DFT results

Within DFT (PBEsol), the (100) surface of γ-TiCu [P4/nmm] (6.2 Å film) is found to have a WF of 3.7 eV.